First-principles data

With WC, we obtain for MgAuP [P4/nmm] a computed band gap of 0.00 eV.